* chalcopyrite-type CuPN2, +1.6% biaxial strain parallel to (100), zero out-of-plane strain: TASK average electron effective mass 0.39 mₑ
* HgB2C8N8 (P-3m1): MVS average electron effective mass 1.22 mₑ
* anti-K2NiF4-type K4OBr2, +2% strain applied along the [110] axis: DFT (PBEsol) average electron effective mass 0.38 mₑ
* La2AlLuO6 (Pm): DFT (r2SCAN) average electron effective mass 0.55 mₑ
* TiGeO4 (Cm): LAK (remark: doubtful) average electron effective mass 4.20 mₑ
* Li2TeI6 (R-3): r²SCAN+D3(BJ) average electron effective mass 1.34 mₑ
* MgSc2S4 (R-3m): rev-vdW-DF2 average electron effective mass 1.42 mₑ
* perovskite YGaO3 (Pnma): DFT (PBEsol) average electron effective mass 0.46 mₑ
* Sr2NiPtO6 (P-3m1), constrained to the Ba2NiPtO6 lattice: DFT (PBEsol) average electron effective mass 1.39 mₑ
* 8H-SiC (P63mc), -2.4% biaxial strain in the (11-20) plane: WC average electron effective mass 0.38 mₑ [experimental value: unstrained SiC (α, wurtzite, P63mc): electron mass 0.6 m_e]
* CSe2 (Pbcn): rMS-RPBEl (remark: doubtful) average electron effective mass 1.46 mₑ
* MnTiF6 (Fm-3m), -1% biaxial strain in the (111) plane: DFT (r2SCAN) (remark: doubtful) average electron effective mass 3.42 mₑ
* Ba2SrP2O8 (R-3m): DFT (PBEsol) average electron effective mass 0.85 mₑ
* Na2YLaO4 (P2/m): hybrid DFT (HSE06) average electron effective mass 0.46 mₑ
* CsVCl6 (R-3m): LDA+SOC average electron effective mass 0.66 mₑ
* Mg2ZrMnN4 (P2/m): DFT (r2SCAN) average electron effective mass 0.48 mₑ
* Pb3Zn2S2Te3 (Imm2): DFT (r2SCAN) average electron effective mass 1.13 mₑ
* Ca2ZrPbO6 (P2_1/c): r²SCAN+rVV10 average electron effective mass 0.54 mₑ
* C2H6Cd (P21/c): DFT (LDA) average electron effective mass 0.76 mₑ
* Pb5S2SeTe2 (R-3m): DFT (r2SCAN) (remark: doubtful) average electron effective mass 0.16 mₑ
* Mg2Zn5STe6 (Cm): DFT (r2SCAN) average electron effective mass 0.18 mₑ
* SnB2O3F2 (P31m): WC average electron effective mass 1.12 mₑ
* LaSH (P-6m2), external pressure of 3 GPa: DFT (PBEsol) average electron effective mass 0.36 mₑ
* Na4K2I5Cl (C2/m), constrained to the Na4Ag2I5Cl lattice: DFT (PBEsol) average electron effective mass 0.30 mₑ
* Cu2HgSiS4 (I-42m), external pressure of 4 GPa: hybrid DFT (HSE06) average electron effective mass 0.23 mₑ
* GaAlN2 (Cm), biaxially strained by -0.8% in the (001) plane: DFT (PBEsol) average electron effective mass 0.25 mₑ
* Pb2P2O7 (C2/m): DFT (LDA) average electron effective mass 0.67 mₑ
* NaZrPO5 (C2/c): BLYP average electron effective mass 1.43 mₑ
* Sr4SeTe3 (Cmmm), +2.4% axial strain along [100] at fixed cross-section: hybrid DFT (HSE06) (remark: doubtful) average electron effective mass 0.36 mₑ
* ScTlSe2O8 (P-3m1): BLYP average electron effective mass 0.58 mₑ
* Ba4N2BrI (R-3m): DFT (PBEsol) average electron effective mass 0.54 mₑ
* SrMoTeO6 (P312), on the lattice of SrMnTeO6: MS-PBEl average electron effective mass 2.62 mₑ